Q: What does HISS give for near-interfacial In_i defect in an a-Al2O3/a-InGaZn4O7 stack (0.7 Å into the amorphous InGaZn4O7 from interface 2, bonded to 5 O at charge +3, bonded to 5 O at charge +1) (remark: one site in one model; shallow levels aren't counted; includes a wider rearrangement of the stack; the defect moves or rebonds away from this site)?
A: The stable charge across the gap of amorphous InGaZn4O7 is 3 e.